First-principles data

| Compound | System | Functional | Remark | Log10 of the zero-point-corrected forward rate per second (at 125 °C) | Log10 of the zero-point-corrected forward rate per second (at 400 °C) |
|---|---|---|---|---|---|
| host O atom near the interface of HfO₂ on Si(001) | 1.2 Å into the amorphous HfO2 from interface 2, the lower (001) face of Si against HfO2, total charge +1, reaction: H in a bond of the channel → H on the interface's O | HISS + transition-state theory with a kT/h prefactor | one path at one site in one model; the reactants have a lower arrangement; not checked against measurements | -3.1 | 3.7 |